Calculated properties

tetragonal rutile stannic oxide, tin-site chromium (Cr_Sn), most stable configuration of each charge state; DD-r2SCAN (remark: the supercell may bias an open shell's anisotropy; not checked against measurements); biaxial strain coefficient of the formation energy, (001) plane, tensile strain positive, charge state q = 0 127 meV/%; slope of defect formation energy vs. axial tensile strain, uniaxial stress in the [100] direction, q = 0 25 meV/%
reaction MoO2(acac)2* → MoO2(CH3C(O)CHC(CH2)O)(acac)* + H* on Mo(321) precovered with 7.8 O per nm², 1.67 nm² cell, acac: acetylacetonate; harmonic transition-state theory on RPBE//rev-vdW-DF2 (remark: may be too fast, as any rise to the separated fragments isn't counted); log10(k1/s⁻¹), forward step, T = 200 °C -3.8; log10(k1/s⁻¹), forward step, T = 300 °C -1.2; log10(k1/s⁻¹), forward step, T = 400 °C 0.6; decadic logarithm of the reactive sticking coefficient at 300 °C in the absence of blocking by the layer -15.0
orthorhombic Mo₂C (molybdenum hemicarbide) (Pbcn), O bound to the C vacancy, O adjacent to 6 Mo; r2SCAN+rVV10 on rescaled r2SCAN geometries (remark: not checked against measurements; the lowest interstitial has a host atom off its site, which may take a high barrier to reach; in the undisturbed crystal it would dissolve less, bind to vacancies more strongly and perhaps move faster); interstitial O–vacancy binding energy without zero-point correction (positive = attractive) 1.36 eV; energy released when the vacancy captures an interstitial O atom (positive if exothermic, with r²SCAN zero-point correction) 1.41 eV
bare NiSi(010), in the setting Pnma, whose b is the shortest axis, surface Ni atom (bonded to 5 Si, and to Ta of the adsorbate; 0.2 Å below the adsorbate-free surface's top heavy atom) beside intact adsorbed TaF5, coverage 0.89 per nm²; r2SCAN+rVV10 (remark: the thin slab distorts; the surface is metastable, as it has a lower form; partly dissociated, with a bond stretched by over 18%; at best metastable, as a reacted form is lower); minimum Ni–Si bond length 2.27 Å; maximum bond distance r_max(Ni–Si) 2.47 Å; length of the Ni-Ta bond to the adsorbed species 2.53 Å
2H-WS₂ (P63/mmc) substitutionally doped with nitrogen to 3.7×10²⁰ cm⁻³ (1% of the sulfur sites), ordered uncharged dopants in a bulk layered crystal, r2SCAN+rVV10-optimized lattice of the undoped material, spin-orbit effects ignored; TASK on r2SCAN+rVV10 geometries (remark: not checked against measurements); valence-band shift ΔEv relative to the undoped crystal, aligned at the host cores 0.111 eV; fraction of spectral weight preserved at the valence band edge 86 %; nitrogen character of the valence band edge 3.8 %; doping-induced conduction band edge shift (aligned at the host cores) 0.028 eV; spectral weight retained by the conduction band edge 97 %; nitrogen character of the conduction band edge 0.1 %
MnCl₂ (bulk) (R-3m), etch reaction MnCl2(s) + H2(g) → MnHCl(g) + HCl(g); rev-vdW-DF2//r2SCAN+rVV10 (remark: only r2SCAN+rVV10 has a lab check's verdict); overall reaction energy, normalized per atom removed 3.62 eV
amorphous In-Ga-Zn oxide (In:Ga:Zn = 10:1:1), In atom (bonded to 5 O at 2.09 to 2.30 Å), defect-free, quenched sample 6; HSE06 on r2SCAN geometries (remark: such values missed their lab check, which had only other elements; a learned potential made the glass); C_Q(¹¹⁵In) -265 MHz
near-interface V_Si at Al₂O₃/4H-SiC(0001), in 4H-SiC at a depth of 4.0 Å from its C-face (0001̄) interface with Al₂O₃ (no. 2), 4 C in the site's first shell; hybrid DFT (HSE06) (remark: one site in one model; involves a charge that breaks a bond of the interface's own; a broken-symmetry spin state); net spin magnetic moment in charge state -1 1 μ_B; shortest C-C distance across the vacancy in charge state -1 3.44 Å; highest Hirshfeld atomic spin density, on C, q = -1 0.58 μ_B
P on Si's site near the interface of SiO2 on Si(001) (model 3), 7.7 Å into the Si from interface 1; HISS (remark: one site in one model; shallow levels aren't counted); stable charge state at the Si VBM 1 e; thermodynamically stable charge state for EF at the Si CBM 0.00 e
monoclinic hafnium dioxide, defect pair of hafnium-site lanthanum and hafnium-site tantalum (La_Hf–Ta_Hf), charge +1, spin 1/2, about C1 symmetry, nucleus: La with 7 O at 2.29 to 2.42 Å, part of the defect, 2.35 Å from the atom with the most spin; hybrid DFT (HSE06); spin density integrated over the atom's Voronoi cell 0.023 electrons; s-orbital spin population in the atom's PAW sphere 0.003 electrons; p-projected spin magnetization within the atom's PAW sphere 0.015 electrons; d contribution to the site's PAW-sphere spin magnetisation 0.003 electrons; f-electron spin density integrated over the atomic PAW sphere 0.003 electrons
amorphous In-Ga-Zn-O (In:Ga:Zn = 1:2:1), In atom (with a share of the trapped electrons; neighbours O at 2.15, 2.17, 2.25 and 2.30 Å; nearest metal Ga at 2.76 Å; 2.13 Å from the defect) at an O vacancy with one H 3.9 Å away (charge -1; as H on metal; the missing O was bonded to 2 Ga and 1 Zn; the metals nearest to the vacant site are Ga at 1.3 Å, Ga at 2.1 Å, In at 2.1 Å, Ga at 3.3 Å and Ga at 3.4 Å); HSE06 on r2SCAN geometries (remark: such values missed their lab check, which had only other elements; a learned potential made the glass; metals trap two of the electrons, and in HSE06 such forms are almost never as stable as charge +1); C_Q(¹¹⁵In) 407 MHz; ηQ 0.82
amorphous In-Zn oxide (In:Zn = 1:1), In atom (with a share of the trapped electrons; neighbours O at 2.11, 2.11 and 2.18 Å; nearest metal Zn at 2.90 Å; 1.37 Å from the defect) at an O vacancy (charge 0; the missing O was bonded to 2 In and 2 Zn; nearest metals In at 1.4 Å, Zn at 1.7 Å, In at 2.6 Å, Zn at 2.7 Å and Zn at 3.0 Å); LAK ΔSCF on r2SCAN geometries (remark: not checked against measurements; a learned potential made the glass; it may ionize in a larger cell); ΔEB(In 3d) with respect to the pristine-film In average -0.50 eV
one F atom on free-standing graphene with a divacancy rebuilt as three pentagons and three heptagons; RPBE-D3(0) on r2SCAN+rVV10 geometries (remark: r2SCAN+rVV10 missed the one such barrier measured; bonds of the sheet break open; the atom probably desorbs more easily than it passes; partly strain, at r2SCAN+rVV10's lattice constant); Ea for sheet penetration from the landing site 4.90 eV
a shorted capacitor of polar (Pca21) HfO2 (001) between Mo(110) electrodes, 8 cation planes thick, bcc Mo strained to fit the film, abrupt single-domain model, polarization counted from cubic fluorite, with 1/2 H added for each outermost cation at its top interface, polarized away from the top interface, planes counted from the interface that the polarization points away from; r2SCAN+rVV10 (remark: not checked against measurements); mean QTAIM charge of the cations in cation plane 7 2.65 e; mean QTAIM charge of the cations in cation plane 8 2.29 e
MgAl2O4 (Fd-3m), (111) surface, spinel structure, 18.7 Å slab, relaxed in the 1×1 cell, a corrugated cut whose sides interlock by 0.65 Å, with Mg outermost on one side and O on the other, on the side cut with Mg outermost, for the O atom 0.99 Å below the outermost atom; DFT (r2SCAN) (remark: may depend on the slab's thickness); shorter of the 2 distinct O–Al nearest-neighbour distances 1.824 Å; distance from oxygen to the closest aluminum atom (greater of 2 distinct values) 1.923 Å; atomic moment μat 0.00 μ_B
initially bare monoclinic WO3(001), after adsorbing 2.8 HF per nm², 1.08 nm² cell; rev-vdW-DF2//r2SCAN+rVV10; ΔE_vac vs. the unmodified surface (referenced to the potential deep in the slab) 0.10 eV
a-In-Ga-O (cation ratio In:Ga = 1:2), Ga atom (neighbours O at 1.86, 1.88, 1.89 and 2.05 Å; H at 1.70 Å; nearest metal Ga at 2.78 Å; 1.7 Å from the defect) at an O vacancy holding one H (charge +1; as H on metal; the missing O was bonded to 1 In and 3 Ga; nearest metals Ga at 1.9 Å, Ga at 1.9 Å, Ga at 2.2 Å, In at 2.3 Å and Ga at 3.4 Å); DFT (r2SCAN) (remark: not checked against measurements; a learned potential made the glass; without the cell's charged background, about 0.2 eV higher per unit of positive charge; with the core hole its sign may differ); Ga 1s binding energy shift in the initial-state approximation, relative to the Ga mean in the pristine film 0.23 eV; Ga 1s binding energy shift without final-state effects, relative to the same atom in the absence of the defect 0.46 eV
cubic Al1 Sc1 (Pm3̄m), antimony diffusion by exchange with a vacancy, Al-site substitutional–vacancy pair, vacancy also on the Al site; DFT (r2SCAN) (remark: not checked against measurements; the whole cell distorts, so it may depend on the cell's size; an upper bound; activation energies built on it missed their lab check); activation energy for migration in three dimensions 2.73 eV; peak energy of the highest impurity–vacancy exchange step, measured from the most strongly bound impurity–vacancy pair 2.17 eV
monoclinic ZrO2 (P21/c), In on Zr's site, charge 0, spin 1/2, about C1 symmetry; r2SCAN on HSE06 geometries (remark: a lower, rearranged state exists); total indium spin population 0.00 electrons; total oxygen spin population 1.04 electrons; total zirconium spin population -0.04 electrons
gaseous PtHMe(cod), name: (1,5-cyclooctadiene)hydrido(methyl)platinum; B2GP-PLYP-D3(BJ)//ωB97X-D3(BJ) (remark: not checked against measurements; the ion is at best metastable; a dipole-bound anion wouldn't show in this basis); AEA -0.08 eV
HfZrO₄ (hafnium zirconate) (Pc), defect pair of hafnium-site aluminum and hafnium-site lanthanum (Al_Hf–La_Hf), polar orthorhombic phase, Hf and Zr in alternate (001) planes, charge -1, spin 1/2, about C1 symmetry, nucleus: Zr with 7 O at 2.02 to 2.28 Å, 2.28 Å from the atom with the most spin; hybrid DFT (HSE06) (remark: this charge is never the stable one; the isotropic part lacks core polarization); Zr-91 spin-dipolar hyperfine constant A_dip (A∥ = A_iso + 2A_dip) 0.34 MHz
Al3Sc (Pm-3m), L12 structure, in shear on (110) along [001], other stresses relaxed; DFT (r2SCAN) (remark: past the first instability in r2SCAN); strain normal to the shear plane at 24.5% shear strain 3.3 %; strain normal to the shear plane at 28% shear strain 4.4 %; strain normal to the shear plane at 31.5% shear strain 5.9 %; strain normal to the shear plane at 35% shear strain 8.0 %; strain normal to the shear plane at 38.5% shear strain 11.2 %
free-standing Al₂O₃(001) (θ parent phase, C2/m, thickness of 6 cation layers), bare slab, lateral cell dimensions optimized, areas based on the original cut, indices in the 11.8 × 2.9 × 5.6 Å basis; HSE06 on r2SCAN+rVV10 geometries (remark: not checked against measurements); surface formation energy (mean of both faces) 1.86 J/m²
C_O + H near the interface of amorphous Al₂O₃ on amorphous InGa₃Zn₂O₈, within non-crystalline InGa₃Zn₂O₈, 5.9 Å from interface no. 1; hybrid DFT (HSE06) (remark: one site in one model; one charge is only metastable; the glass itself may hold the carrier; the passivant doesn't stay bonded at the defect; includes a wider rearrangement of the stack; an unsure charge correction; its depth differs with its charge; this method missed its lab check); (+7/+5) charge transition level above the VBM of amorphous InGa₃Zn₂O₈ 3.04 eV
reactant complex of the gas-phase protolysis SiH(N(CH3)2)3 + HCOOH → Si(N(CH3)2)3(OCHO) + H2, calculated as a singlet; ωB97M-V//ωB97X-D3(BJ) (remark: not checked against measurements); ΔH_298 with respect to the isolated reactants -41.3 kJ/mol
normal In–O bond near the Al₂O₃/In₀.₅Ga₀.₅As interface on the cation-terminated (001) face, 0.5 Å into the amorphous Al2O3 from interface 1, the upper cation-terminated (001) face of In0.5Ga0.5As against Al2O3, total charge 0, reaction: In-O + H2O → In-OH + H-O; HISS + transition-state theory with a kT/h prefactor (remark: one path at one site in one model; the products have a lower arrangement; not checked against measurements); log10(k_reverse [s⁻¹]) at 125 °C, incl. ZPE 3.3; log10(k_reverse [s⁻¹]) at 400 °C, incl. ZPE 7.4
bixbyite yttrium(III) oxide, defect pair of yttrium-site calcium and yttrium-site germanium (Ca_Y–Ge_Y), charge 0, on the Y site with 6 O at 2.25 to 2.33 Å, atom: Ca with 6 O at 2.27 to 2.62 Å, part of the defect; PBEsol ΔSCF on r2SCAN geometries (remark: such values missed their lab check, which had only other elements); Ca 2p core-level binding energy shift relative to substitutional Ca on the Y site in charge state -1 0.45 eV
a-In-Ga-O (cation ratio In:Ga = 1:1), O atom (neighbours Ga at 1.94 Å (which has 5 O), Ga at 2.09 Å (6 O), In at 2.22 Å (5 O), In at 2.24 Å (6 O)), no defects, quench #5, broadening = 1 eV, energy calibrated to expt. ZnO peak; LAK with a full core hole on r2SCAN geometries (remark: not checked against measurements; a learned potential made the glass); X-ray absorption cross section at the single peak of the oxygen K edge 1.13 Mb
displacement of one H₂O from [Ba(H₂O)₉]²⁺(aq) by C₂H₄NO₂⁻(aq) to form [Ba(C₂H₄NO₂)(H₂O)₈]⁺(aq), ligand, in any protonation state: glycinate; ωB97M-V/SMD//B3LYP-D4 with 12 explicit outer waters (remark: this method missed its lab check; the method's mean absolute error on like measurements is 2.5 log units); log K for binding at 25 °C 1.7; ΔG° of reaction at 25 °C -9.6 kJ/mol
amorphous In-Ga-Zn oxide (In:Ga:Zn = 1:1:4), O atom (bonded to 1 Ga and 2 Zn; 2.98 Å from the defect) at an O vacancy (charge 0; the missing O was bonded to 2 Ga and 2 Zn; nearest metals Ga at 1.5 Å, Ga at 1.6 Å, Zn at 2.5 Å, Zn at 2.8 Å and Zn at 3.3 Å); HSE06 on r2SCAN geometries (remark: such values missed their lab check; a learned potential made the glass; includes a lasting rearrangement of the glass; the sign means little, as η is near 1); electric quadrupole coupling constant C_Q of the O-17 nucleus 4.16 MHz
amorphous Ga-Zn oxide (Ga:Zn = 5:1), O atom (bonded to 3 Ga; 3.39 Å from the defect) at interstitial H (charge +1; as a hydroxyl; nearest metals Ga at 2.4 Å, Zn at 2.5 Å, Ga at 3.0 Å, Ga at 3.1 Å and Ga at 3.2 Å); DFT (r2SCAN) (remark: not checked against measurements; a learned potential made the glass; without the cell's charged background, about 0.2 eV higher per unit of positive charge; with the core hole its sign may differ); O 1s binding energy shift in the initial-state approximation, relative to the O mean in the pristine film 0.15 eV; O 1s binding energy shift without final-state effects, relative to the same atom in the absence of the defect 0.11 eV
Si2H6 adsorbed on fluorinated rutile TiO2(110), with 5.2 terminal F and 5.2 bridging F per nm², coverage 0.87 per nm², reacted: split into SiH2F2 (with F2 from the surface, unbound) and SiH4 (unbound), 1 Si-H and 1 Si-Si bonds opened and 1 Si-H bond formed; rev-vdW-DF2//r2SCAN+rVV10 (remark: not checked against measurements; electrons probably enter the slab's conduction band, so it's sensitive to the cell and method; depends on the slab's thickness; the surface is metastable, as it has a lower form; other products may be lower); reactive adsorption energy E_ads vs. gas-phase adsorbate (more negative = stronger binding) -2.58 eV